Computed values

Calculations on As substituting for Si at the Σ3 (111)[1-10] symmetric tilt grain boundary in diamond-cubic Si (charge +1, one solute atom per 1.16 nm²) with DD-PBE0 (remark: not checked against measurements; no finite-size charge correction) yield a lowest segregation energy, referenced to a substitutional site in bulk Si (negative values favour segregation) of -0.02 eV.